| crystal | case | method | remark | ν̃_harm [cm^-1] |
|---|---|---|---|---|
| HfO2 (amorphous, surface OH: 6.7 nm⁻²) | band of the bend of OH bonded to two Hf (the highest in wavenumber of 4 such; one mode per cell) at the reacting site after the step O-H* + HfCl4 → O-HfCl3* + HCl, 1.2 nm² cell | DFT (PBEsol) | such values missed their lab check in r2SCAN+rVV10; one small patch, and a learned potential made the glass; the product may have lower forms | 867 |
| OH-terminated α-cristobalite SiO2(101) with 4.9 single Si-OH groups per nm² | band of the O-C stretch of CH3 bonded to O (the 3rd highest in wavenumber of 3 such; one mode per cell) at the reacting site before the step O-Hf(OMe)3* + H2O → O-Hf(OH)(OMe)2* + MeOH (earlier: Hf(OMe)4 monomer binds at O-H and loses OMe as MeOH), 1.6 nm² cell | rev-vdW-DF2 | such values missed their lab check in r2SCAN+rVV10 | 1035 |